Relaxed structures from a DFT study of Ni(CH3CH(CH2)NC(CH3)NCH(CH3)CH3) adsorbed on Ni/Si-terminated NiSi(010) (axes b < a < c)

They can include metastable forms and reference structures, such as a clean host or a free molecule. Learned potentials proposed many of the starting structures, and made any amorphous part.

A slab (C8H16N2Ni61Si60), relaxed in rev-vdW-DF2 with the first 48 atoms held:
147
Lattice="15.2252 0 0 -4.7476 11.3801 0 0 0 25" pbc="T T F"
Ni 6.304 1.151 6
Ni 13.917 1.151 6
Ni 0.941 2.584 6
Ni 8.554 2.584 6
Si 3.21 2.788 6
Si 10.822 2.788 6
Si -1.292 3.429 6
Si 6.32 3.429 6
Ni 2.184 4.944 6
Ni 9.797 4.944 6
Ni 4.434 6.378 6
Ni 12.046 6.378 6
Si -0.91 6.582 6
Si 6.702 6.582 6
Si 2.2 7.222 6
Si 9.813 7.222 6
Ni -1.936 8.738 6
Ni 5.677 8.738 6
Ni 0.314 10.171 6
Ni 7.926 10.171 6
Si 2.582 10.375 6
Si 10.195 10.375 6
Si -1.92 11.015 6
Si 5.693 11.015 6
Si 4.785 0.365 7.682
Si 12.397 0.365 7.682
Si 0.283 1.005 7.682
Si 7.895 1.005 7.682
Ni 2.552 1.209 7.682
Ni 10.164 1.209 7.682
Ni 4.801 2.643 7.682
Ni 12.414 2.643 7.682
Si 0.665 4.158 7.682
Si 8.277 4.158 7.682
Si 3.775 4.798 7.682
Si 11.388 4.798 7.682
Ni -1.569 5.003 7.682
Ni 6.044 5.003 7.682
Ni 0.681 6.436 7.682
Ni 8.294 6.436 7.682
Si 4.157 7.952 7.682
Si 11.77 7.952 7.682
Si -0.345 8.592 7.682
Si 7.268 8.592 7.682
Ni 1.924 8.796 7.682
Ni 9.537 8.796 7.682
Ni -3.439 10.229 7.682
Ni 4.174 10.229 7.682
Si 10.728 2.883 9.223
Si -1.173 3.338 9.231
Si -1.018 6.683 9.241
Si 2.292 7.124 9.22
Si 2.463 10.471 9.214
Si 5.813 10.893 9.218
Ni 13.969 1.075 9.358
Ni 6.229 1.183 9.388
Ni 1 2.519 9.398
Ni 8.483 2.61 9.378
Si 6.27 3.445 9.377
Ni 2.232 4.866 9.392
Ni 9.737 4.98 9.37
Ni 4.484 6.322 9.363
Ni 11.953 6.435 9.41
Si 6.763 6.512 9.416
Si 9.725 7.264 9.425
Ni 5.732 8.632 9.411
Ni -2.022 8.786 9.392
Ni 7.974 10.088 9.399
Ni 0.21 10.225 9.364
Si 10.242 10.302 9.432
Si 3.279 2.73 9.453
Si -2.01 11.079 9.45
Ni 10.189 1.183 10.677
Ni 12.419 2.654 10.695
Ni -1.536 4.993 10.722
Ni 0.665 6.46 10.742
Ni 1.915 8.793 10.664
Ni 4.157 10.223 10.668
Si 12.342 0.401 10.929
Si 7.949 0.912 10.924
Si 11.448 4.721 10.924
Si 4.037 7.964 10.946
Si -0.328 8.555 10.938
Si 0.624 4.202 10.966
Ni 6.147 4.925 11.115
Si 4.85 0.356 11.19
Si 0.249 1.07 11.186
Ni 4.797 2.646 11.222
Si 8.356 4.134 11.172
Si 3.784 5.054 11.16
Ni 8.245 6.431 11.221
Si 11.729 7.929 11.226
Ni 9.494 8.729 11.229
Ni -3.519 10.241 11.248
Ni 2.571 1.179 11.282
Si 7.19 8.529 11.251
Ni 8.824 2.294 12.514
Ni 12.239 6.106 12.529
Ni 6.538 0.897 12.623
Ni 13.591 1.395 12.568
Si 11.159 2.566 12.648
Ni 0.733 2.749 12.615
Si -1.398 3.712 12.645
Ni 10.023 4.616 12.593
Ni 1.952 5.205 12.569
Si -0.695 6.467 12.635
Ni -1.805 8.515 12.59
Ni 5.318 8.936 12.556
Ni 0.597 9.887 12.551
Si 2.929 10.206 12.642
Ni 7.634 10.3 12.568
Si 9.839 10.623 12.648
Si 5.522 11.285 12.616
Si 2.958 3.067 12.694
Si 6.624 3.174 12.728
Si 1.766 7.62 12.684
Si -1.65 10.736 12.672
Si 6.17 6.613 12.765
Ni 3.896 6.777 12.832
Si 9.984 6.892 12.776
Ni 4.72 4.462 13.116
H 7.576 8.237 14.159
N 7.154 6.237 14.304
N 6.22 4.062 14.506
H 5.92 1.197 14.641
C 9.473 7.396 14.562
H 4.286 1.943 14.669
C 7.956 7.417 14.803
H 9.838 8.422 14.752
C 7.125 5.053 14.898
C 5.22 1.821 15.238
H 10.02 6.745 15.262
C 5.835 3.148 15.652
H 8.584 3.725 15.69
C 8.143 4.702 15.949
H 3.945 4.142 16.017
H 8.949 5.434 15.985
H 4.994 1.244 16.148
H 6.748 2.892 16.208
C 7.548 7.802 16.227
H 6.451 7.837 16.314
H 7.938 8.808 16.44
C 4.875 3.919 16.562
H 5.307 4.875 16.895
H 7.704 4.626 16.954
H 7.945 7.12 16.991
H 4.628 3.322 17.452

A slab (C8H16N2Ni61Si60), relaxed in rev-vdW-DF2 with the first 48 atoms held:
147
Lattice="15.2252 0 0 -4.7476 11.3801 0 0 0 25" pbc="T T F"
Ni 6.304 1.151 6
Ni 13.917 1.151 6
Ni 0.941 2.584 6
Ni 8.554 2.584 6
Si 3.21 2.788 6
Si 10.822 2.788 6
Si -1.292 3.429 6
Si 6.32 3.429 6
Ni 2.184 4.944 6
Ni 9.797 4.944 6
Ni 4.434 6.378 6
Ni 12.046 6.378 6
Si -0.91 6.582 6
Si 6.702 6.582 6
Si 2.2 7.222 6
Si 9.813 7.222 6
Ni -1.936 8.738 6
Ni 5.677 8.738 6
Ni 0.314 10.171 6
Ni 7.926 10.171 6
Si 2.582 10.375 6
Si 10.195 10.375 6
Si -1.92 11.015 6
Si 5.693 11.015 6
Si 4.785 0.365 7.682
Si 12.397 0.365 7.682
Si 0.283 1.005 7.682
Si 7.895 1.005 7.682
Ni 2.552 1.209 7.682
Ni 10.164 1.209 7.682
Ni 4.801 2.643 7.682
Ni 12.414 2.643 7.682
Si 0.665 4.158 7.682
Si 8.277 4.158 7.682
Si 3.775 4.798 7.682
Si 11.388 4.798 7.682
Ni -1.569 5.003 7.682
Ni 6.044 5.003 7.682
Ni 0.681 6.436 7.682
Ni 8.294 6.436 7.682
Si 4.157 7.952 7.682
Si 11.77 7.952 7.682
Si -0.345 8.592 7.682
Si 7.268 8.592 7.682
Ni 1.924 8.796 7.682
Ni 9.537 8.796 7.682
Ni -3.439 10.229 7.682
Ni 4.174 10.229 7.682
Ni 8.511 2.598 9.347
Si 10.764 2.841 9.288
Si -1.252 3.38 9.287
Si -0.977 6.635 9.271
Si 2.278 7.172 9.285
Si 2.526 10.419 9.301
Si 5.727 10.968 9.303
Ni 13.924 1.111 9.37
Ni 6.263 1.166 9.367
Ni 0.961 2.545 9.36
Si 3.233 2.74 9.392
Si 6.287 3.443 9.387
Ni 2.227 4.889 9.385
Ni 9.753 4.97 9.374
Ni 4.466 6.339 9.373
Ni 11.992 6.395 9.365
Si 6.734 6.544 9.395
Si 9.774 7.258 9.418
Ni 5.701 8.698 9.36
Ni -1.972 8.766 9.36
Ni 7.942 10.139 9.383
Ni 0.268 10.198 9.399
Si 10.205 10.336 9.382
Si -1.96 11.046 9.404
Ni 0.693 6.434 10.81
Ni 10.16 1.213 10.875
Ni 12.391 2.677 10.874
Si 0.597 4.181 10.948
Ni -1.574 5.013 10.862
Ni 1.949 8.773 10.897
Ni 4.152 10.234 10.89
Si 12.322 0.406 10.98
Si 7.911 0.984 10.993
Si 11.4 4.781 11.001
Si 4.139 7.966 11.002
Si -0.302 8.522 10.957
Si 4.765 0.38 11.133
Si 0.284 1.015 11.086
Ni 4.784 2.648 11.127
Si 8.306 4.14 11.099
Si 3.795 4.774 11.126
Ni 6.074 4.97 11.135
Si 11.809 7.977 11.074
Si 7.265 8.606 11.107
Ni -3.476 10.264 11.11
Ni 2.562 1.177 11.178
Ni 8.262 6.445 11.159
Ni 9.553 8.784 11.187
Ni 13.757 1.285 12.512
Ni 0.769 2.663 12.537
Ni 2.031 4.976 12.501
Ni 12.153 6.301 12.542
Ni 0.353 10.036 12.519
Ni 6.369 1.026 12.588
Ni 8.672 2.446 12.582
Ni 9.871 4.809 12.6
Ni 4.303 6.417 12.587
Si -0.724 6.484 12.641
Si 2.154 7.259 12.633
Ni -1.776 8.545 12.591
Ni 5.55 8.825 12.569
Ni 7.712 10.27 12.586
Si 2.639 10.353 12.636
Si 10.952 2.765 12.677
Si 3.061 2.863 12.748
Si 6.511 3.264 12.673
Si -1.34 3.586 12.676
Si 6.528 6.734 12.698
Si 9.912 7.033 12.743
Si 9.926 10.605 12.708
Si 5.565 11.146 12.679
Si -1.868 10.832 12.76
Ni 11.137 8.85 13.291
H 1.297 1.66 14.15
N -2.409 11.288 14.418
C 3.364 2.209 14.535
H 4.306 1.647 14.638
C 2.141 1.316 14.836
H 12.094 6.388 14.998
N -3.329 9.22 15.062
H 3.396 3.063 15.23
C -2.581 10.266 15.344
H 9.767 7.434 15.461
H -1.676 7.114 15.723
C -2.747 6.918 15.887
C 11.697 8.205 16.134
C 1.542 1.533 16.226
H 1.15 2.56 16.254
C 10.203 7.947 16.33
H 0.698 0.85 16.411
H 9.655 8.888 16.481
H -1.048 11.189 16.53
C -1.752 10.355 16.611
H -1.163 9.431 16.717
H 12.37 6.247 16.752
H 2.276 1.436 17.035
H -3.163 8.638 17.076
H 10.057 7.308 17.214
H -2.349 10.482 17.525

A slab (C8H16N2Ni61Si60), relaxed in rev-vdW-DF2 with the first 48 atoms held:
147
Lattice="15.2252 0 0 -4.7476 11.3801 0 0 0 25" pbc="T T F"
Ni 6.304 1.151 6
Ni 13.917 1.151 6
Ni 0.941 2.584 6
Ni 8.554 2.584 6
Si 3.21 2.788 6
Si 10.822 2.788 6
Si -1.292 3.429 6
Si 6.32 3.429 6
Ni 2.184 4.944 6
Ni 9.797 4.944 6
Ni 4.434 6.378 6
Ni 12.046 6.378 6
Si -0.91 6.582 6
Si 6.702 6.582 6
Si 2.2 7.222 6
Si 9.813 7.222 6
Ni -1.936 8.738 6
Ni 5.677 8.738 6
Ni 0.314 10.171 6
Ni 7.926 10.171 6
Si 2.582 10.375 6
Si 10.195 10.375 6
Si -1.92 11.015 6
Si 5.693 11.015 6
Si 4.785 0.365 7.682
Si 12.397 0.365 7.682
Si 0.283 1.005 7.682
Si 7.895 1.005 7.682
Ni 2.552 1.209 7.682
Ni 10.164 1.209 7.682
Ni 4.801 2.643 7.682
Ni 12.414 2.643 7.682
Si 0.665 4.158 7.682
Si 8.277 4.158 7.682
Si 3.775 4.798 7.682
Si 11.388 4.798 7.682
Ni -1.569 5.003 7.682
Ni 6.044 5.003 7.682
Ni 0.681 6.436 7.682
Ni 8.294 6.436 7.682
Si 4.157 7.952 7.682
Si 11.77 7.952 7.682
Si -0.345 8.592 7.682
Si 7.268 8.592 7.682
Ni 1.924 8.796 7.682
Ni 9.537 8.796 7.682
Ni -3.439 10.229 7.682
Ni 4.174 10.229 7.682
Si 6.605 6.652 9.245
Si 9.914 7.12 9.228
Si 10.096 10.472 9.236
Si 3.135 2.878 9.264
Si 6.388 3.365 9.262
Si -1.836 10.944 9.259
Ni 6.325 1.107 9.366
Ni 13.848 1.193 9.374
Ni 8.583 2.529 9.367
Ni 0.875 2.626 9.368
Si 10.859 2.705 9.418
Si -1.355 3.477 9.43
Ni 9.838 4.856 9.35
Ni 2.129 4.987 9.392
Ni 12.099 6.312 9.382
Ni 4.361 6.414 9.4
Si -0.845 6.519 9.433
Si 2.146 7.275 9.446
Ni -1.885 8.669 9.392
Ni 5.621 8.77 9.36
Ni 0.337 10.119 9.399
Ni 7.847 10.205 9.375
Si 2.583 10.331 9.367
Si 5.631 11.052 9.407
Ni 8.292 6.425 10.708
Ni 9.538 8.779 10.707
Ni -3.46 10.252 10.741
Ni 2.558 1.22 10.777
Ni 4.793 2.675 10.815
Ni 6.055 4.994 10.809
Si 11.695 7.994 10.923
Si 4.712 0.42 10.959
Si 0.309 0.958 10.951
Si 8.232 4.168 10.956
Si 3.81 4.781 10.993
Si 7.288 8.484 10.953
Si 7.877 1.048 11.132
Si 11.363 4.827 11.147
Si 4.305 7.983 11.143
Ni 4.09 10.274 11.08
Si 12.443 0.325 11.168
Ni 10.185 1.118 11.242
Ni 12.348 2.624 11.205
Si 0.699 4.171 11.152
Ni -1.562 4.966 11.231
Ni 0.67 6.465 11.24
Si -0.358 8.573 11.182
Ni 1.924 8.776 11.226
Ni 1.119 2.382 12.543
Ni -2.188 8.884 12.504
Ni 8.153 9.886 12.535
Ni 14.062 0.921 12.609
Ni 6.093 1.292 12.554
Ni 8.356 2.685 12.604
Si -1.081 3.163 12.641
Ni 2.319 4.8 12.597
Ni 9.528 5.16 12.551
Ni 4.578 6.265 12.567
Ni 11.804 6.523 12.556
Si 9.675 7.491 12.625
Ni 0.054 10.303 12.576
Si 10.453 10.272 12.645
Si 5.892 10.553 12.559
Si -2.096 11.223 12.635
Si 3.405 2.751 12.663
Si 10.555 3.007 12.668
Si 6.236 3.601 12.67
Si 7.034 6.23 12.671
Si 2.296 10.587 12.69
Si -1.148 6.722 12.778
Ni 6.062 8.31 12.802
Si 2.253 7.061 12.962
Ni 3.7 8.897 13.186
H -0.035 5.204 14.35
C -0.505 6.193 14.503
N 1.761 7.281 14.712
H -0.394 9.011 14.724
H 5.052 11.081 14.856
H 6.373 8.789 15.027
H -1.413 6.022 15.111
N 3.584 8.677 15.102
C 0.419 7.079 15.325
C 2.695 7.828 15.567
C -0.216 8.435 15.649
C 4.58 10.83 15.82
H 3.572 11.27 15.823
C 5.899 8.663 16.02
H -1.188 8.296 16.147
C 4.522 9.321 16.052
H 5.837 7.583 16.223
H 0.568 6.544 16.278
H 0.427 9.041 16.304
H 5.176 11.303 16.614
H 6.566 9.128 16.761
C 2.707 7.351 17.005
H 2.278 6.344 17.066
H 4.11 9.198 17.065
H 3.734 7.29 17.379
H 2.137 8.006 17.682

A slab (C8H16N2Ni61Si60), relaxed in rev-vdW-DF2 with the first 48 atoms held:
147
Lattice="15.2252 0 0 -4.7476 11.3801 0 0 0 25" pbc="T T F"
Ni 6.304 1.151 6
Ni 13.917 1.151 6
Ni 0.941 2.584 6
Ni 8.554 2.584 6
Si 3.21 2.788 6
Si 10.822 2.788 6
Si -1.292 3.429 6
Si 6.32 3.429 6
Ni 2.184 4.944 6
Ni 9.797 4.944 6
Ni 4.434 6.378 6
Ni 12.046 6.378 6
Si -0.91 6.582 6
Si 6.702 6.582 6
Si 2.2 7.222 6
Si 9.813 7.222 6
Ni -1.936 8.738 6
Ni 5.677 8.738 6
Ni 0.314 10.171 6
Ni 7.926 10.171 6
Si 2.582 10.375 6
Si 10.195 10.375 6
Si -1.92 11.015 6
Si 5.693 11.015 6
Si 4.785 0.365 7.682
Si 12.397 0.365 7.682
Si 0.283 1.005 7.682
Si 7.895 1.005 7.682
Ni 2.552 1.209 7.682
Ni 10.164 1.209 7.682
Ni 4.801 2.643 7.682
Ni 12.414 2.643 7.682
Si 0.665 4.158 7.682
Si 8.277 4.158 7.682
Si 3.775 4.798 7.682
Si 11.388 4.798 7.682
Ni -1.569 5.003 7.682
Ni 6.044 5.003 7.682
Ni 0.681 6.436 7.682
Ni 8.294 6.436 7.682
Si 4.157 7.952 7.682
Si 11.77 7.952 7.682
Si -0.345 8.592 7.682
Si 7.268 8.592 7.682
Ni 1.924 8.796 7.682
Ni 9.537 8.796 7.682
Ni -3.439 10.229 7.682
Ni 4.174 10.229 7.682
Ni 13.943 1.114 9.338
Si 10.762 2.854 9.268
Si -1.214 3.387 9.28
Ni 4.469 6.34 9.343
Si -0.97 6.633 9.298
Si 2.255 7.146 9.276
Si 2.512 10.439 9.264
Si 5.766 10.926 9.263
Ni 6.258 1.177 9.37
Ni 0.976 2.549 9.378
Ni 8.51 2.598 9.362
Si 3.251 2.753 9.42
Si 6.286 3.45 9.391
Ni 2.211 4.894 9.39
Ni 9.752 4.967 9.369
Ni 11.988 6.411 9.406
Si 6.746 6.529 9.407
Si 9.757 7.242 9.4
Ni 5.712 8.656 9.411
Ni -1.986 8.758 9.371
Ni 7.96 10.119 9.363
Ni 0.257 10.196 9.35
Si 10.223 10.342 9.393
Si -1.968 11.04 9.399
Ni 10.185 1.187 10.789
Ni 12.427 2.655 10.807
Ni 1.92 8.788 10.785
Ni 4.158 10.213 10.808
Si 12.363 0.397 10.949
Si 7.937 0.923 10.95
Ni -1.548 4.996 10.88
Ni 0.662 6.45 10.901
Si 0.637 4.181 11.01
Si 11.42 4.734 10.972
Si 4.092 7.919 11.013
Si -0.337 8.573 10.981
Si 4.814 0.354 11.115
Si 0.257 1.048 11.104
Si 8.315 4.143 11.122
Si 3.83 4.922 11.099
Ni 6.121 4.974 11.135
Si 11.731 7.972 11.148
Si 7.273 8.602 11.147
Ni 9.534 8.772 11.14
Ni 2.568 1.172 11.172
Ni 4.798 2.645 11.161
Ni 8.255 6.435 11.202
Ni -3.481 10.262 11.153
Ni 8.723 2.377 12.508
Ni 2.101 5.052 12.53
Ni 12.081 6.239 12.521
Ni 5.496 8.87 12.521
Ni 6.453 0.909 12.586
Ni 13.716 1.286 12.567
Ni 0.783 2.651 12.605
Si 11.029 2.651 12.642
Ni 9.928 4.725 12.597
Si -0.871 6.559 12.641
Si 2.069 7.422 12.619
Ni -1.879 8.617 12.589
Ni 0.463 10.005 12.555
Ni 7.756 10.283 12.574
Si 9.978 10.578 12.647
Si 5.625 11.179 12.629
Si 3.001 2.858 12.741
Si 6.566 3.15 12.712
Si -1.334 3.57 12.683
Si 2.783 10.222 12.673
Si -1.714 10.846 12.699
Ni 4.231 6.577 12.828
Si 6.515 6.737 12.751
Si 9.871 7.026 12.77
Ni 4.683 4.24 13.188
H 8.582 8.493 14.349
H 9.037 4.656 14.364
N 6.881 6.374 14.519
C 9.132 7.545 14.477
H 2.616 5.44 14.726
N 4.643 5.697 14.683
C 8.221 6.519 15.171
H 9.968 7.758 15.164
C 8.901 5.164 15.348
C 5.824 5.988 15.276
C 3.387 5.554 15.511
H 3.095 7.702 15.602
H 3.634 3.406 15.735
H 9.89 5.279 15.814
H 8.304 4.456 15.943
H 8.034 6.939 16.171
C 3.282 4.263 16.329
C 3.005 6.827 16.265
H 2.221 4.09 16.567
H 1.953 6.752 16.578
C 5.995 5.96 16.772
H 6.832 5.314 17.067
H 6.212 6.975 17.141
H 3.606 7.011 17.166
H 3.832 4.271 17.28
H 5.104 5.599 17.276
